| Compound | Symmetry | System | Functional | Result |
|---|---|---|---|---|
| Br4 Fe1 Mn1 | - | two-dimensional structure, uniaxial strain εyy = +4%, y in-plane and ⊥ shortest lattice vector | DFT-PBEsol | WF 5.24 eV |
| cubic perovskite KZnF3 | Pm-3m | - | WC | calculated energy gap 3.59 eV |